Computed values

AlCoCu2O4 [P2/m] by r2SCAN meta-GGA -> magnetic moment per atom 0.00 μB/atom